Relaxed structures from a DFT study of Fe on Si's site at the C core of the basal 30° Shockley partial in SiC (P63mc)

They can include metastable forms and reference structures, such as a clean host or a free molecule. Learned potentials proposed many of the starting structures, and made any amorphous part.

The defect in the dipole's cell (C448FeSi447, charge +2, net moment 2 μB), relaxed in r2SCAN:
896
Lattice="19.1785 -20.1684 -0.681 18.2296 20.1684 0.7312 0 0 12.3107" pbc="T T T"
Si 11.851 0.284 0.028
Si 20.817 -2.199 0.134
C 15.389 -0.329 0.082
C 17.271 -17.956 0.189
Si 20.834 -17.329 0.197
C 20.897 -5.351 0.242
Si 19.105 -4.728 0.227
C 19.052 -2.832 0.157
C 24.435 -2.797 0.189
Si 15.491 -2.219 0.187
Si 26.212 -2.149 0.208
C 15.553 -15.433 0.282
C 20.888 -15.44 0.25
Si 19.113 -14.806 0.259
C 19.141 -12.912 0.29
C 24.502 -12.925 0.317
Si 15.586 -12.286 0.322
Si 20.925 -12.287 0.292
C 15.593 -10.402 0.322
C 20.932 -10.396 0.302
Si 17.37 -9.77 0.3
Si 22.713 -9.761 0.325
C 17.362 -7.877 0.282
C 22.706 -7.86 0.318
Si 15.583 -7.26 0.295
Si 20.918 -7.243 0.284
C 15.561 -5.373 0.267
Si 13.783 -4.756 0.304
Si 24.473 -4.698 0.279
C 13.738 -2.86 0.265
Si 10.236 -2.334 0.308
C 13.806 -12.902 0.361
C 10.257 -10.39 0.424
C 26.288 -10.403 0.387
Si 12.038 -9.774 0.372
C 12.033 -7.891 0.351
Si 10.254 -7.289 0.411
Si 26.284 -7.214 0.393
C 10.249 -5.412 0.412
C 26.28 -5.3 0.359
Si 28.071 -9.768 0.453
C 28.067 -7.855 0.477
Si 8.477 -4.798 0.49
Si 29.895 -4.702 0.539
C 8.481 -2.909 0.524
C 31.673 -5.349 0.594
C 29.937 -2.8 0.596
Si 4.999 -2.22 0.648
Fe 8.701 0.232 0.593
C 3.224 -2.842 0.665
Si 31.754 -2.194 0.684
C 5.082 -0.324 0.756
C 31.876 -0.296 0.829
Si 3.324 0.317 0.779
Si 35.421 0.323 0.834
Si 30.148 0.353 0.897
C 3.427 2.205 0.879
C 30.204 2.245 1.02
Si 7.031 2.793 0.96
Si 33.743 2.849 0.957
C 7.09 4.687 1.007
Si 5.298 5.343 0.97
Si 7.111 7.862 1.045
C 8.847 2.143 1.061
Si 28.488 2.975 1.142
Si 10.699 5.297 1.133
Si 32.021 5.379 1.066
C 10.689 7.21 1.129
C 28.489 4.825 1.162
Si 26.709 5.425 1.242
C 26.709 7.299 1.231
Si 12.473 7.854 1.209
Si 28.488 7.907 1.17
C 12.464 9.754 1.217
Si 24.926 10.399 1.225
C 24.929 12.282 1.219
Si 12.473 12.922 1.247
C 24.996 2.256 1.322
C 12.496 4.684 1.263
C 23.182 4.755 1.324
Si 16.078 5.352 1.33
Si 21.402 5.376 1.344
C 16.052 7.247 1.285
C 21.384 7.267 1.31
Si 17.828 7.878 1.305
Si 23.153 7.899 1.284
C 17.818 9.767 1.292
C 23.149 9.778 1.264
Si 14.249 10.39 1.262
Si 19.596 10.401 1.291
C 14.253 12.292 1.281
C 19.604 12.295 1.298
Si 17.827 12.916 1.307
Si 23.158 12.908 1.267
C 17.853 14.807 1.337
C 23.175 14.795 1.298
Si 16.081 15.439 1.336
Si 21.409 15.432 1.335
C 14.336 2.191 1.423
C 19.706 2.217 1.431
Si 12.526 2.793 1.361
Si 17.917 2.839 1.428
Si 23.217 2.87 1.376
C 17.865 4.727 1.36
C 16.132 17.335 1.396
Si 17.923 17.965 1.415
C 23.346 -0.296 1.535
Si 19.806 0.323 1.537
Si 25.068 0.362 1.452
C 18.003 19.861 1.493
C 18.058 -0.32 1.574
Si 14.444 0.301 1.591
C 19.931 -17.957 1.721
Si 18.167 -17.326 1.737
C 16.392 -2.844 1.726
C 21.731 -2.821 1.696
Si 18.15 -2.209 1.683
Si 23.5 -2.184 1.693
C 12.633 -0.349 1.673
C 18.216 -15.437 1.792
Si 16.448 -14.802 1.821
Si 21.788 -14.809 1.8
C 21.818 -12.912 1.829
Si 18.252 -12.287 1.833
C 18.26 -10.399 1.838
Si 20.039 -9.766 1.838
C 14.694 -7.879 1.843
C 20.03 -7.87 1.824
Si 18.248 -7.251 1.815
C 18.225 -5.363 1.778
C 23.582 -5.333 1.82
Si 16.441 -4.738 1.788
Si 21.781 -4.718 1.775
C 27.204 -2.724 1.821
Si 12.823 -2.233 1.793
C 16.471 -12.911 1.852
Si 12.925 -12.273 1.911
Si 23.605 -12.29 1.854
C 12.928 -10.396 1.903
C 23.61 -10.394 1.87
Si 14.703 -9.77 1.864
Si 25.393 -9.759 1.916
C 25.388 -7.847 1.921
Si 12.913 -7.265 1.878
Si 23.597 -7.231 1.862
C 12.892 -5.376 1.859
Si 11.113 -4.758 1.933
Si 27.19 -4.662 1.905
C 11.057 -2.82 1.929
Si 9.364 -9.774 1.971
C 9.362 -7.897 1.956
Si 7.589 -7.278 2.018
Si 28.966 -7.226 2.033
C 7.597 -5.399 2.039
C 28.975 -5.317 2.048
Si 5.84 -4.748 2.101
Si 7.667 -2.248 2.105
Si 29.044 -2.17 2.133
Si 32.582 -4.723 2.156
C 5.88 -2.843 2.16
C 32.631 -2.824 2.222
Si 2.347 -2.207 2.215
C 7.794 -0.324 2.248
Si 34.433 -2.201 2.262
C 2.421 -0.311 2.294
Si 0.665 0.322 2.315
Si 5.997 0.312 2.298
C 29.253 -0.29 2.429
C 34.52 -0.305 2.361
Si 32.766 0.332 2.393
Si 27.622 0.551 2.408
Si 4.331 2.832 2.439
C 6.114 2.189 2.463
C 32.847 2.221 2.491
C 4.391 4.72 2.493
Si 31.1 2.868 2.56
C 9.793 4.659 2.643
C 31.126 4.752 2.611
Si 8 5.317 2.571
C 8.008 7.225 2.59
C 27.614 2.365 2.703
Si 9.797 2.751 2.671
Si 29.373 5.421 2.692
C 29.376 7.296 2.701
Si 9.793 7.852 2.658
C 9.787 9.756 2.682
Si 11.57 10.393 2.747
Si 25.844 2.927 2.83
C 25.827 4.793 2.8
Si 13.397 5.333 2.804
Si 24.051 5.401 2.847
C 13.375 7.233 2.763
C 24.043 7.284 2.821
Si 15.155 7.868 2.812
Si 20.493 7.887 2.846
Si 25.817 7.906 2.776
C 15.144 9.761 2.807
C 20.486 9.773 2.829
C 25.815 9.779 2.756
Si 16.926 10.396 2.829
Si 22.261 10.404 2.808
C 11.57 12.301 2.771
C 16.932 12.293 2.841
C 22.268 12.293 2.808
Si 15.153 12.916 2.829
Si 20.494 12.916 2.837
C 11.61 2.143 2.905
C 22.357 2.232 2.935
C 15.191 4.715 2.869
C 20.527 4.738 2.895
Si 18.745 5.364 2.891
C 18.721 7.257 2.851
C 15.178 14.809 2.86
C 20.517 14.804 2.867
Si 18.749 15.437 2.886
C 18.796 17.332 2.943
C 26.054 -0.249 3.01
C 17.036 2.207 2.976
Si 15.24 2.827 2.951
Si 20.574 2.85 2.955
C 15.395 -0.333 3.122
C 20.702 -0.31 3.097
Si 17.146 0.312 3.085
Si 22.446 0.339 3.054
C 19.05 -2.832 3.236
Si 20.814 -2.199 3.214
C 17.27 -17.955 3.267
Si 20.831 -17.328 3.274
C 20.886 -15.439 3.328
Si 19.112 -14.805 3.337
C 15.562 -5.374 3.34
C 20.896 -5.352 3.321
Si 19.104 -4.728 3.306
C 13.738 -2.863 3.319
C 24.448 -2.787 3.265
Si 15.49 -2.222 3.25
Si 26.233 -2.13 3.289
Si 11.787 0.262 3.289
C 15.553 -15.433 3.36
C 13.807 -12.902 3.439
C 19.141 -12.911 3.367
C 24.499 -12.919 3.395
Si 15.587 -12.285 3.398
Si 20.924 -12.286 3.37
C 15.593 -10.402 3.397
C 20.932 -10.396 3.38
Si 12.037 -9.773 3.448
Si 17.37 -9.77 3.377
Si 22.713 -9.762 3.403
C 12.033 -7.89 3.428
C 17.362 -7.877 3.358
C 22.705 -7.86 3.396
Si 15.583 -7.26 3.372
Si 20.918 -7.243 3.362
C 26.282 -5.3 3.436
Si 13.783 -4.757 3.376
Si 24.477 -4.693 3.357
C 10.257 -10.389 3.501
C 26.288 -10.401 3.465
Si 28.071 -9.767 3.531
Si 10.253 -7.286 3.479
Si 26.285 -7.214 3.47
C 10.246 -5.41 3.481
C 28.067 -7.855 3.554
Si 8.476 -4.787 3.575
Si 29.894 -4.703 3.621
C 8.473 -2.903 3.633
Si 10.228 -2.309 3.585
C 31.672 -5.348 3.672
C 3.221 -2.841 3.736
C 29.933 -2.799 3.683
Si 4.996 -2.216 3.721
Si 31.749 -2.189 3.767
C 5.071 -0.321 3.806
Si 3.317 0.319 3.84
C 31.855 -0.292 3.92
Si 8.596 0.289 3.869
Si 35.423 0.323 3.912
Si 30.109 0.363 3.991
C 3.423 2.207 3.955
Si 7.031 2.816 4.041
Si 33.743 2.85 4.035
Si 5.296 5.351 4.049
C 8.812 2.154 4.114
C 30.206 2.244 4.103
C 7.08 4.702 4.085
Si 32.021 5.379 4.143
Si 7.11 7.864 4.123
C 10.215 -0.5 4.154
Si 28.482 2.936 4.227
C 28.485 4.803 4.243
Si 10.706 5.308 4.213
C 10.692 7.218 4.207
Si 28.487 7.909 4.248
C 12.505 4.692 4.336
Si 26.711 5.419 4.32
C 26.71 7.296 4.309
Si 12.475 7.857 4.287
C 12.466 9.756 4.295
C 23.15 9.778 4.341
Si 14.25 10.392 4.34
Si 24.926 10.401 4.302
C 24.929 12.284 4.295
Si 12.473 12.923 4.325
Si 23.158 12.911 4.341
C 24.998 2.264 4.396
Si 12.545 2.803 4.433
C 17.864 4.726 4.438
C 23.182 4.756 4.401
Si 16.077 5.351 4.408
Si 21.402 5.377 4.421
C 16.052 7.247 4.363
C 21.384 7.267 4.387
Si 17.828 7.878 4.383
Si 23.153 7.899 4.361
C 17.818 9.767 4.37
Si 19.596 10.401 4.369
C 14.253 12.293 4.359
C 19.603 12.294 4.375
Si 17.827 12.916 4.385
C 17.853 14.807 4.415
C 23.175 14.798 4.369
Si 16.082 15.438 4.414
Si 21.409 15.433 4.409
Si 25.108 0.379 4.513
C 14.359 2.194 4.496
C 19.703 2.216 4.509
Si 17.915 2.838 4.506
Si 23.219 2.871 4.452
C 16.133 17.335 4.474
Si 17.923 17.965 4.493
C 23.368 -0.288 4.6
Si 19.796 0.322 4.616
C 18.003 19.861 4.574
C 12.846 -0.364 4.738
C 18.04 -0.319 4.652
Si 14.537 0.3 4.657
C 19.933 -17.958 4.8
Si 18.168 -17.327 4.816
C 16.382 -2.841 4.803
C 21.735 -2.818 4.771
Si 18.143 -2.208 4.761
Si 23.505 -2.177 4.766
C 18.216 -15.438 4.87
Si 16.448 -14.802 4.899
Si 21.787 -14.807 4.878
C 16.471 -12.91 4.93
C 21.817 -12.911 4.907
Si 18.252 -12.287 4.911
Si 23.605 -12.29 4.932
C 18.259 -10.4 4.916
C 23.61 -10.394 4.949
Si 14.708 -9.776 4.941
Si 20.038 -9.766 4.916
C 14.706 -7.892 4.92
C 20.029 -7.87 4.902
Si 18.246 -7.251 4.892
Si 23.597 -7.231 4.938
C 12.928 -5.417 4.936
C 18.222 -5.362 4.855
C 23.583 -5.333 4.895
Si 16.437 -4.737 4.865
Si 21.783 -4.716 4.852
C 27.197 -2.731 4.901
Si 12.875 -2.26 4.869
Si 12.926 -12.272 4.988
C 12.929 -10.396 4.98
Si 9.366 -9.77 5.048
Si 25.393 -9.759 4.994
C 9.365 -7.889 5.033
C 25.388 -7.847 4.999
Si 12.931 -7.286 4.955
Si 11.155 -4.837 5.007
Si 27.188 -4.664 4.983
C 11.167 -3.006 5.002
Si 7.588 -7.277 5.094
Si 28.966 -7.227 5.111
C 7.59 -5.401 5.116
C 28.973 -5.32 5.127
Si 5.828 -4.754 5.179
Si 32.584 -4.724 5.233
C 5.844 -2.865 5.24
Si 7.6 -2.247 5.193
Si 29.022 -2.157 5.214
C 32.635 -2.826 5.297
Si 2.353 -2.207 5.293
Si 34.435 -2.201 5.339
C 7.61 -0.352 5.303
C 2.435 -0.311 5.375
C 34.526 -0.305 5.436
Si 0.672 0.321 5.394
Si 5.924 0.311 5.378
C 29.162 -0.263 5.496
Si 32.775 0.334 5.464
C 6.099 2.193 5.536
Si 4.33 2.838 5.517
C 32.849 2.222 5.569
Si 31.103 2.87 5.636
C 4.387 4.724 5.57
Si 8.003 5.317 5.645
Si 9.806 2.752 5.707
C 9.799 4.66 5.714
C 31.127 4.754 5.688
C 8.009 7.226 5.668
Si 9.793 7.853 5.737
C 27.592 2.367 5.78
Si 29.374 5.423 5.762
C 13.375 7.232 5.843
C 29.377 7.297 5.776
C 9.788 9.757 5.76
C 25.816 9.78 5.833
Si 11.57 10.394 5.825
C 11.57 12.302 5.849
C 10.245 -0.513 5.896
Si 25.832 2.933 5.907
C 25.823 4.798 5.879
Si 13.397 5.331 5.885
Si 24.049 5.404 5.924
C 18.721 7.257 5.928
C 24.042 7.286 5.898
Si 15.155 7.868 5.891
Si 20.493 7.887 5.924
Si 25.817 7.907 5.853
C 15.144 9.761 5.885
C 20.486 9.773 5.906
Si 16.926 10.396 5.906
Si 22.262 10.405 5.885
C 16.932 12.293 5.919
C 22.269 12.295 5.885
Si 15.153 12.916 5.907
Si 20.495 12.917 5.914
C 15.179 14.809 5.937
C 20.519 14.805 5.945
C 11.64 2.157 5.958
C 22.359 2.231 6.012
Si 15.239 2.826 6.032
Si 20.575 2.85 6.032
C 15.191 4.715 5.951
C 20.528 4.737 5.972
Si 18.745 5.363 5.969
Si 18.75 15.437 5.963
C 18.798 17.333 6.021
C 25.967 -0.281 6.077
Si 22.454 0.339 6.122
Si 27.603 0.554 6.082
C 17.037 2.208 6.058
C 15.397 -0.329 6.235
C 20.707 -0.31 6.169
Si 11.872 0.268 6.191
Si 17.147 0.313 6.184
C 17.271 -17.956 6.346
C 19.051 -2.832 6.311
C 24.435 -2.797 6.344
Si 15.494 -2.219 6.341
Si 20.816 -2.199 6.289
Si 20.834 -17.329 6.353
C 15.553 -15.433 6.438
C 20.887 -15.44 6.406
Si 19.113 -14.806 6.415
C 19.141 -12.912 6.445
Si 20.925 -12.287 6.448
C 17.362 -7.878 6.438
Si 20.918 -7.243 6.439
C 15.564 -5.375 6.421
C 20.897 -5.351 6.397
Si 19.104 -4.728 6.382
Si 24.473 -4.698 6.435
C 13.745 -2.864 6.417
Si 26.212 -2.149 6.363
C 13.806 -12.902 6.516
C 24.502 -12.925 6.472
Si 15.586 -12.286 6.478
C 15.593 -10.403 6.477
C 20.932 -10.396 6.458
C 26.288 -10.402 6.543
Si 12.038 -9.774 6.527
Si 17.37 -9.771 6.456
Si 22.713 -9.761 6.481
C 12.034 -7.893 6.506
C 22.706 -7.859 6.474
Si 15.584 -7.261 6.45
Si 26.284 -7.214 6.549
C 26.28 -5.3 6.515
Si 13.785 -4.758 6.457
Si 10.252 -2.321 6.476
C 10.257 -10.39 6.578
Si 28.071 -9.768 6.609
C 28.067 -7.855 6.633
Si 10.254 -7.288 6.565
C 10.25 -5.416 6.564
Si 8.481 -4.788 6.641
C 31.673 -5.348 6.749
Si 29.895 -4.702 6.695
C 8.489 -2.908 6.678
Si 8.671 0.252 6.743
C 3.22 -2.843 6.82
C 29.937 -2.8 6.751
Si 4.996 -2.221 6.803
Si 31.754 -2.194 6.839
C 5.071 -0.326 6.91
Si 3.324 0.316 6.936
C 31.876 -0.296 6.984
Si 35.422 0.323 6.991
C 3.425 2.205 7.034
Si 30.149 0.353 7.052
Si 7.051 2.793 7.102
Si 33.743 2.849 7.113
Si 5.302 5.342 7.124
C 8.85 2.116 7.156
C 30.205 2.245 7.176
C 7.091 4.687 7.158
Si 32.021 5.378 7.222
Si 7.111 7.863 7.2
Si 28.488 2.974 7.297
C 28.489 4.824 7.318
Si 10.701 5.303 7.287
C 10.691 7.214 7.286
Si 28.488 7.907 7.325
C 12.499 4.686 7.418
Si 26.709 5.425 7.397
C 16.052 7.248 7.441
C 26.709 7.298 7.386
Si 12.474 7.856 7.365
Si 23.153 7.899 7.439
C 12.465 9.755 7.373
C 17.818 9.767 7.448
C 23.149 9.778 7.419
Si 14.249 10.391 7.418
Si 19.596 10.401 7.447
Si 24.926 10.4 7.379
C 14.253 12.293 7.436
C 24.929 12.281 7.372
Si 12.473 12.923 7.403
Si 23.158 12.909 7.421
C 24.996 2.256 7.477
Si 12.531 2.791 7.508
Si 23.217 2.87 7.531
C 17.865 4.727 7.516
C 23.182 4.755 7.48
Si 16.078 5.352 7.486
Si 21.402 5.376 7.5
C 21.384 7.267 7.465
Si 17.828 7.878 7.461
C 19.604 12.295 7.453
Si 17.827 12.916 7.462
C 17.853 14.807 7.493
C 23.174 14.793 7.451
Si 16.082 15.439 7.492
Si 21.409 15.431 7.489
Si 25.067 0.362 7.608
C 14.343 2.191 7.578
C 19.706 2.217 7.587
Si 17.917 2.839 7.584
C 16.132 17.336 7.552
Si 17.923 17.965 7.571
C 18.058 -0.32 7.731
C 23.346 -0.296 7.69
Si 14.46 0.3 7.746
Si 19.806 0.323 7.694
C 18.005 19.86 7.653
Si 18.15 -2.209 7.839
Si 23.499 -2.184 7.848
C 12.674 -0.355 7.829
C 19.934 -17.958 7.878
Si 18.169 -17.327 7.894
C 18.217 -15.438 7.948
C 18.226 -5.363 7.933
Si 16.442 -4.739 7.943
Si 21.781 -4.718 7.931
C 16.393 -2.845 7.882
C 21.73 -2.821 7.851
Si 12.835 -2.239 7.946
Si 16.449 -14.803 7.977
Si 21.792 -14.812 7.954
C 16.472 -12.912 8.008
C 21.819 -12.915 7.985
Si 18.253 -12.288 7.989
Si 23.606 -12.292 8.008
C 18.26 -10.4 7.994
C 23.61 -10.395 8.026
Si 14.704 -9.771 8.019
Si 20.039 -9.766 7.994
C 14.696 -7.881 7.998
C 20.031 -7.87 7.98
Si 12.916 -7.269 8.032
Si 18.248 -7.252 7.97
Si 23.597 -7.231 8.017
C 12.898 -5.382 8.013
C 23.582 -5.333 7.975
C 27.204 -2.725 7.976
Si 12.925 -12.274 8.066
C 12.928 -10.398 8.058
Si 9.365 -9.775 8.126
Si 25.393 -9.76 8.072
C 9.363 -7.9 8.11
C 25.388 -7.848 8.077
Si 11.12 -4.769 8.083
Si 27.19 -4.662 8.06
C 11.077 -2.846 8.079
Si 7.589 -7.281 8.17
Si 28.966 -7.226 8.189
C 7.598 -5.405 8.189
C 28.975 -5.318 8.204
Si 5.838 -4.754 8.254
Si 32.582 -4.723 8.312
C 5.878 -2.858 8.314
Si 7.664 -2.265 8.256
Si 29.044 -2.17 8.288
C 7.822 -0.371 8.332
C 32.632 -2.824 8.377
Si 2.35 -2.208 8.371
Si 34.433 -2.201 8.418
Si 6.029 0.29 8.431
C 2.43 -0.313 8.457
C 34.52 -0.305 8.517
Si 0.671 0.321 8.475
Si 32.766 0.332 8.549
C 29.253 -0.29 8.584
Si 27.621 0.551 8.564
C 6.129 2.175 8.608
C 32.847 2.221 8.647
Si 4.345 2.823 8.589
C 4.396 4.714 8.647
Si 31.1 2.868 8.716
Si 8.001 5.311 8.72
C 8.008 7.221 8.745
Si 9.788 2.731 8.777
C 9.792 4.644 8.789
C 31.126 4.752 8.766
Si 29.373 5.421 8.847
Si 9.792 7.849 8.814
C 9.787 9.754 8.838
C 27.614 2.365 8.858
C 13.375 7.232 8.92
C 29.376 7.295 8.856
Si 25.817 7.906 8.931
C 25.815 9.778 8.911
Si 11.57 10.392 8.902
C 11.569 12.301 8.927
C 11.611 2.135 9.048
Si 25.843 2.927 8.985
C 15.19 4.714 9.026
C 25.827 4.793 8.955
Si 13.396 5.332 8.959
Si 18.745 5.363 9.047
Si 24.051 5.401 9.002
C 18.721 7.257 9.006
C 24.043 7.284 8.976
Si 15.155 7.868 8.968
Si 20.493 7.887 9.002
C 15.144 9.76 8.963
C 20.486 9.772 8.984
Si 16.926 10.396 8.984
Si 22.261 10.403 8.963
C 16.932 12.293 8.997
C 22.268 12.292 8.963
Si 15.153 12.916 8.985
Si 20.495 12.916 8.992
C 15.178 14.809 9.015
C 20.518 14.804 9.023
Si 18.749 15.437 9.041
C 17.037 2.207 9.133
C 22.357 2.231 9.091
Si 15.24 2.826 9.106
Si 20.574 2.85 9.111
C 20.527 4.738 9.051
C 18.797 17.332 9.1
C 26.054 -0.249 9.165
Si 17.149 0.312 9.245
Si 22.446 0.339 9.21
C 15.399 -0.333 9.285
C 20.702 -0.31 9.253
C 17.271 -17.956 9.422
Si 20.838 -17.332 9.429
C 19.05 -2.832 9.393
C 24.448 -2.787 9.42
Si 15.493 -2.222 9.408
Si 20.814 -2.199 9.37
Si 26.233 -2.13 9.444
Si 11.81 0.254 9.409
C 15.554 -15.433 9.515
C 20.89 -15.442 9.483
Si 19.115 -14.807 9.492
C 19.142 -12.913 9.523
C 24.5 -12.924 9.55
Si 20.926 -12.288 9.524
C 20.932 -10.397 9.536
Si 17.37 -9.771 9.533
C 17.363 -7.878 9.514
Si 15.584 -7.261 9.527
Si 20.918 -7.244 9.517
C 15.564 -5.375 9.496
C 20.896 -5.352 9.476
Si 13.785 -4.76 9.531
Si 19.104 -4.728 9.462
Si 24.477 -4.693 9.512
C 13.743 -2.866 9.477
C 13.807 -12.902 9.594
Si 15.587 -12.286 9.554
C 15.593 -10.403 9.552
C 26.288 -10.404 9.62
Si 12.038 -9.775 9.603
Si 22.713 -9.762 9.558
C 12.035 -7.894 9.583
C 22.705 -7.861 9.552
Si 10.256 -7.293 9.633
Si 26.285 -7.214 9.625
C 10.252 -5.42 9.636
C 26.282 -5.3 9.591
C 10.257 -10.389 9.657
Si 28.071 -9.769 9.686
C 28.067 -7.856 9.71
Si 8.48 -4.806 9.725
Si 10.24 -2.342 9.705
C 31.672 -5.349 9.827
Si 29.894 -4.703 9.776
C 8.484 -2.934 9.777
C 29.933 -2.799 9.839
C 3.225 -2.842 9.892
Si 5.005 -2.226 9.871
Si 31.749 -2.189 9.922
Si 8.619 0.255 9.945
C 5.114 -0.329 9.963
Si 3.34 0.315 10.002
C 31.855 -0.292 10.075
Si 35.424 0.323 10.068
Si 30.108 0.363 10.147
C 3.435 2.202 10.11
C 10.239 -0.53 10.225
C 8.82 2.124 10.245
Si 7.041 2.802 10.183
Si 33.744 2.849 10.19
C 7.085 4.691 10.238
Si 5.3 5.344 10.201
C 30.206 2.244 10.258
Si 32.022 5.378 10.299
Si 7.111 7.861 10.277
Si 28.482 2.936 10.382
C 28.485 4.802 10.399
Si 10.698 5.289 10.36
C 10.688 7.204 10.364
Si 12.473 7.851 10.443
Si 28.487 7.908 10.403
C 24.93 12.282 10.449
C 12.501 4.686 10.49
Si 26.711 5.419 10.475
C 16.052 7.246 10.519
C 21.384 7.267 10.543
C 26.709 7.295 10.464
Si 17.828 7.878 10.538
Si 23.153 7.899 10.517
C 12.464 9.752 10.451
C 17.818 9.767 10.525
C 23.15 9.778 10.497
Si 14.248 10.39 10.495
Si 19.596 10.4 10.525
Si 24.926 10.4 10.457
C 14.252 12.292 10.514
C 19.604 12.294 10.531
Si 12.472 12.922 10.48
Si 17.828 12.916 10.54
Si 23.158 12.907 10.496
C 23.175 14.792 10.524
C 24.998 2.264 10.551
Si 12.54 2.799 10.577
Si 23.219 2.871 10.607
C 17.864 4.726 10.594
C 23.182 4.756 10.557
Si 16.076 5.351 10.563
Si 21.402 5.377 10.577
C 17.853 14.806 10.571
Si 16.082 15.438 10.569
Si 21.41 15.431 10.565
C 16.133 17.335 10.63
Si 17.924 17.964 10.649
Si 25.108 0.379 10.668
C 14.355 2.192 10.651
C 19.703 2.216 10.665
Si 17.914 2.838 10.663
C 18.004 19.86 10.73
C 18.04 -0.319 10.811
C 23.369 -0.288 10.756
Si 14.534 0.301 10.816
Si 19.796 0.322 10.773
C 21.735 -2.818 10.927
Si 18.143 -2.208 10.918
Si 23.505 -2.177 10.922
C 12.831 -0.366 10.893
C 19.936 -17.959 10.954
Si 18.169 -17.327 10.971
C 18.217 -15.439 11.025
Si 21.789 -14.81 11.033
Si 18.246 -7.252 11.048
C 18.222 -5.362 11.011
Si 16.437 -4.737 11.022
Si 21.783 -4.716 11.007
C 16.382 -2.841 10.961
Si 12.876 -2.264 11.023
Si 16.448 -14.803 11.055
C 16.471 -12.911 11.085
C 21.818 -12.913 11.063
Si 12.926 -12.273 11.143
Si 18.253 -12.287 11.066
Si 23.606 -12.292 11.086
C 12.929 -10.396 11.136
C 18.259 -10.4 11.071
C 23.61 -10.396 11.104
Si 14.708 -9.776 11.097
Si 20.038 -9.766 11.071
Si 25.393 -9.76 11.149
C 14.706 -7.893 11.076
C 20.029 -7.87 11.057
Si 12.932 -7.288 11.11
Si 23.597 -7.231 11.093
C 12.928 -5.418 11.092
C 23.583 -5.333 11.05
Si 27.188 -4.664 11.138
C 27.197 -2.731 11.057
Si 9.366 -9.772 11.204
C 9.366 -7.891 11.189
C 25.388 -7.847 11.154
Si 11.156 -4.845 11.162
C 11.166 -3.009 11.152
Si 7.588 -7.283 11.25
Si 28.966 -7.228 11.266
C 7.591 -5.407 11.272
C 28.973 -5.32 11.282
Si 5.827 -4.764 11.334
Si 7.612 -2.297 11.324
Si 32.583 -4.724 11.388
C 5.845 -2.873 11.394
Si 2.356 -2.208 11.448
Si 29.022 -2.157 11.369
C 7.652 -0.409 11.394
C 32.635 -2.826 11.452
Si 34.434 -2.201 11.494
C 2.443 -0.312 11.528
Si 0.676 0.32 11.549
C 34.524 -0.305 11.591
Si 5.953 0.312 11.554
Si 32.774 0.334 11.619
C 29.162 -0.263 11.651
C 6.115 2.187 11.694
C 32.849 2.222 11.724
Si 4.334 2.833 11.672
C 4.392 4.719 11.725
Si 9.803 2.71 11.845
Si 31.103 2.87 11.791
C 31.127 4.753 11.843
Si 7.999 5.309 11.799
C 8.008 7.219 11.823
C 10.218 -0.532 11.868
C 27.592 2.367 11.935
C 9.787 4.633 11.876
Si 29.374 5.423 11.917
C 29.377 7.296 11.931
Si 9.792 7.849 11.891
C 9.787 9.754 11.915
C 25.823 4.798 12.035
Si 13.394 5.328 12.04
C 13.374 7.228 11.998
Si 15.154 7.867 12.046
Si 25.817 7.907 12.008
C 15.143 9.76 12.04
C 25.816 9.78 11.988
Si 11.57 10.392 11.98
Si 22.262 10.404 12.041
C 11.569 12.3 12.005
C 22.269 12.294 12.041
C 11.634 2.157 12.114
Si 25.832 2.934 12.062
C 15.188 4.714 12.106
C 20.528 4.737 12.128
Si 18.745 5.363 12.124
Si 24.049 5.404 12.08
C 18.721 7.257 12.084
C 24.042 7.286 12.054
Si 20.493 7.887 12.079
C 20.486 9.773 12.062
Si 16.925 10.395 12.062
C 16.932 12.292 12.074
Si 15.153 12.915 12.062
Si 20.496 12.916 12.07
C 15.179 14.808 12.093
C 20.52 14.805 12.101
Si 18.75 15.437 12.119
C 25.967 -0.281 12.232
Si 27.603 0.554 12.238
C 17.033 2.207 12.214
C 22.359 2.231 12.167
Si 15.235 2.826 12.187
Si 20.575 2.85 12.188
C 18.801 17.333 12.177
C 20.708 -0.31 12.325
Si 17.144 0.313 12.341
Si 22.454 0.339 12.278
